We ran r²SCAN on Na3YF7 [#8] and found that its main component V_zz of the EFG tensor at Y is -3.72 ×10²¹ V/m² and its (V_xx − V_yy)/V_zz at the Y site is 0.75.
When BaAl(BO3)F2 [P63/m] is calculated with r2SCAN shifted to the HSE06 gap, the n(E ⊥ c) at 589 nm is 1.64 and the n (E ∥ c, λ = 589 nm) is 1.61.
We ran r2SCAN+U on Sr3Ti2NbO9 [#164] and found that its reflectance at a wavelength of 450 nm is 12 %, its reflectance at a wavelength of 550 nm is 9 %, its reflectance at a wavelength of 633 nm is 6 % and its reflectance at a wavelength of 650 nm is 5 %.
We ran r²SCAN on NbIr [#123] and found that its shear modulus is 109 GPa, its E is 290 GPa, its transverse contraction ratio is 0.33, its mass density is 14.9 g/cc, its bulk modulus B is 275 GPa and its elastic anisotropy (universal index) is 0.92. Experiment gives NbIr (P4/mmm) a Young's modulus of 268 GPa (L1_0), a density of 15.2 g/cm³ (L1_0) and a bulk modulus of 301 GPa (CuAu type).
We ran r²SCAN on Fe5Zn2Al [#139] and found that its mean Bader charge on iron atoms is -0.23 e, its mean Bader charge on zinc atoms is -0.11 e and its mean Bader charge on aluminum atoms is 1.35 e.
We ran r2SCAN+U+rVV10 on C2H6MnO6 [#14] and found that its d ln μ/d ln V of the magnetic moment μ is 0.01 and its bulk modulus B is 23.9 GPa.
We ran r2SCAN+U on CaMn2(P2O7)2 [#1] and found that its bulk modulus K is 52 GPa.
When Hf3NbSn2C2 [#156] is calculated with r²SCAN, the mean Bader charge on hafnium atoms is 1.63 e, the mean Bader charge on niobium atoms is 1.26 e, the mean Bader charge on tin atoms is -0.91 e and the mean Bader charge on carbon atoms is -2.17 e.
We ran r2SCAN+SOC on RbAg2PS4 [I-42m] and found that its spin splitting of the valence band is 0.00 meV and its SOC-induced conduction-band spin splitting is 0.00 meV.
When YPt4Cu [#216] is calculated with r²SCAN, the small-sphere absorption in water over the 400–700 nm range is 13 μm²/μm³ and the small-sphere absorption in water over the 700–1350 nm range is 4.8 μm²/μm³.
We ran r2SCAN+rVV10 shifted to the HSE06 gap on C11H11FN2OS [#2] and found that its E_onset (direct absorption, α = 1/μm) is 4.22 eV, its calculated absorption edge offset above E_g is 0.09 eV, its E_onset (direct absorption, α = 10/μm) is 4.75 eV, its direct contribution to the absorption coefficient at 589 nm is 0.00 per μm and its theoretical maximum power conversion efficiency of a 0.5 μm thick solar cell from direct absorption is 0.0 %.
When Pd5Zn2Al [#55] is calculated with r²SCAN, the ε_2 at 0.5 eV excluding the intraband (Drude) term is 59, the ε_2 at 0.75 eV excluding the intraband (Drude) term is 45, the ε_2 at 1 eV excluding the intraband (Drude) term is 49, the ε_2 at 1.25 eV excluding the intraband (Drude) term is 48, the ε_2 at 1.5 eV excluding the intraband (Drude) term is 33 and the ε_2 at 2 eV excluding the intraband (Drude) term is 17.
When Bi2SnSe4 [#63] is calculated with r2SCAN+rVV10, the calculated VBM–CBM gap is 0.76 eV.
When NaZnAlF6 [#163] is calculated with r²SCAN, the E above hull is 5 meV atom⁻¹, the atomization energy per atom is 4.54 eV atom⁻¹ and the mass density is 3.53 g/cc.
When Li2Fe2TiO5 [#1] is calculated with r2SCAN+U, the magnetic moment per atom is 0.00 μB per atom.
When ScPtP [P21/m] is calculated with r²SCAN, the real permittivity ε′ at 633 nm is 16 and the imaginary relative permittivity (2nk) at 633 nm is 18.
When Ni2CoMn3(PO4)6 [#1] is calculated with r2SCAN+U, the K/G is 3.10, the longitudinal elastic wave velocity (v_l) is 7.70 km s⁻¹, the transverse sound velocity is 3.66 km s⁻¹, the average sound speed v_avg is 4.12 km s⁻¹, the Debye temperature θ_D is 542 K and the lower limit of lattice thermal conductivity is 1.6 W/m-K.
We ran HSE06 on CuCoGeS4 [#74] and found that its calculated VBM–CBM gap is 0.94 eV.
We ran r²SCAN on Mg5Pd3 [#189] and found that its 4d orbital population per Pd atom (occupied states) is 9.6 and its DOS-weighted average of E − E_F over occupied Pd 4d states is -3.24 eV.
When CaZnGe [#194] is calculated with r²SCAN, the D(E_F) is 0.095 per eV per atom.
When Fr2LiGa3F12 [R-3m] is calculated with r²SCAN, the effective mass of holes in the a–b plane is 13 m_0 and the m_h* along c is 8.7 m_0.
When Ca2Mo3O8 [#2] is calculated with HSE06, the calculated VBM–CBM gap is 1.67 eV.
We ran r²SCAN on Fe3Co [#63] and found that its d ln μ/d ln V of the magnetic moment μ is 0.39 and its bulk modulus B is 202 GPa.
We ran r²SCAN on Sc8IrGa2 [#12] and found that its formation energy is -0.50 eV atom⁻¹.